Computed values

DD-PBE0 on HSE06 geometries run on monoclinic ZrO2 (P21/c), interstitial Zr, charge -1, spin 1/2, about C1 symmetry, nucleus: Zr with 7 O at 2.04 to 2.29 Å, 3.37 Å from the atom with the most spin (remark: hardly checked against measurements for such a metal; the orbital term is left out, and may be large; the isotropic part lacks core polarization) finished: axial ⁹¹Zr hyperfine coupling b (A∥ = a + 2b) = -0.40 MHz
optB88-vdW//rev-vdW-DF2 run on cyclo[C(CH3)N(CH3)SiHN(CH3)] adsorbed on Ir(111) (remark: the same calculation in rev-vdW-DF2 missed its lab check) finished: formation energy (against CH4(g), NH3(g), SiH4(g) and H2(g)) = 0.81 eV
r2SCAN + T-matrix and Boltzmann transport run on beta-Si3N4 (P63/m), As on N's site, 6h N site, neutral, As relaxed off the site, 1e20 defects/cm³, averaged over directions (remark: this method missed its lab check; may not be converged in the phonon mesh; this method makes the pure crystal's conductivity far too high; a defect's relative effect may be much too large) finished: reduction of the lattice thermal conductivity at 300 K = 64 %
HSE06 (partly with r2SCAN force constants) + T-matrix and Boltzmann transport run on monoclinic gallia, S_O defect, 3-fold O site (2 Ga_oct neighbors), q = 0, n_def = 1e20 cm⁻³ (remark: the same calculation in r2SCAN missed its lab check; the longest shear waves are probably too slow) finished: mean phonon-defect scattering rate from the force-constant change alone (1 THz) = 0.076 ns⁻¹
HISS run on diamond cubic Si (Fd-3m), In on Si's site, net spin 1 μB at charge 0 and 0 μB at charge -1 (remark: from an extrapolated curve; such barriers missed their lab check, and real ones can be far lower) finished: Marcus capture barrier (electron capture at charge 0) = 1.80 eV, classical capture barrier from the configuration-coordinate curves (hole capture at charge -1) = 0.01 eV, Marcus capture barrier (hole capture at charge -1) = 0.00 eV
LAK on r2SCAN geometries run on a-In–Ga–Zn–O with cation ratio In:Ga:Zn = 2:1:1, O atom (bonded to 3 In and 1 Zn; 3.88 Å from the defect) at an O vacancy (charge +2; the missing O was bonded to 2 In and 2 Zn; nearest metals Zn at 2.2 Å, Zn at 2.4 Å, In at 2.5 Å, In at 2.7 Å and Ga at 2.9 Å) (remark: such values missed their lab check; a learned potential made the glass; includes a lasting rearrangement of the glass) finished: quadrupole coupling C_Q of ¹⁷O = 1.53 MHz
HSE06 on r2SCAN geometries run on amorphous In-Zn oxide (In:Zn = 1:5), Zn atom (neighbours O at 1.93, 1.94, 1.95 and 2.09 Å; nearest metal Zn at 2.68 Å; 3.91 Å from the defect) at interstitial H (charge +1; as a hydroxyl; nearest metals Zn at 2.4 Å, Zn at 2.5 Å, Zn at 2.6 Å, Zn at 2.6 Å and Zn at 2.7 Å) (remark: such values missed their lab check; a learned potential made the glass; includes a lasting rearrangement of the glass) finished: quadrupole coupling C_Q of ⁶⁷Zn = 17.2 MHz, field-gradient asymmetry η = 0.44
scalar-relativistic LDA run on argon–cadmium neutral-atom pair in isolation, lowest state found, E(AB) − E(A) − E(B) (remark: not checked against measurements) finished: interaction energy (0.25 Å apart) = 9051.7 eV, interaction energy (0.3 Å apart) = 6042.2 eV, interaction energy (0.35 Å apart) = 4124.5 eV, interaction energy (0.4 Å apart) = 2883.5 eV, interaction energy (0.5 Å apart) = 1547.7 eV, interaction energy (0.6 Å apart) = 908.7 eV
r2SCAN-D4//ωB97X-D3(BJ) run on F atom loss from gaseous OsF2 to form OsF (remark: not checked against measurements; includes a large, rough spin-orbit shift) finished: bond dissociation energy at 0 K = 5.25 eV
DFT-r2SCAN run on amorphous InGaZnO4, O atom (neighbours Ga at 1.82 Å (which has 4 O), Zn at 1.91 Å (4 O), Zn at 2.01 Å (4 O); 3.04 Å from the defect) at an O vacancy holding one H (charge +1; as H on metal; the missing O was bonded to 1 Ga and 3 Zn; nearest metals Zn at 1.8 Å, Zn at 1.9 Å, Zn at 2.6 Å, Ga at 3.0 Å and In at 3.4 Å) (remark: not checked against measurements; a learned potential made the glass; without the cell's charged background, about 0.2 eV higher per unit of positive charge; with the core hole its sign may differ) finished: initial-state O 1s binding-energy shift (relative to its element's mean in the defect-free film) = -0.48 eV, initial-state O 1s binding-energy shift (relative to the same atom without the defect) = -0.65 eV
r2SCAN+rVV10 on rescaled rev-vdW-DF2 geometries run on Ru substituting for one Rh atom at a depth of 5.2 Å in Rh(110) (remark: the same calculation in rev-vdW-DF2 missed its lab check on pure metals) finished: substitution energy (Ru taken from solid Ru, Rh returned to solid Rh) = 0.04 eV
r2SCAN-D4/SMD//B3LYP-D4 run on wet-etch step in which HF in water breaks the Si-O bond of the SiO2 cluster model Si(OSiH3)2(OH)-OH, with 3 extra explicit water molecules and 1 M etchant, via an associative route (remark: this method missed its lab check; the change with temperature is unreliable) finished: log10 of the Eyring rate per bond in s⁻¹ (80 °C, 1 mol/L of etchant) = 4.0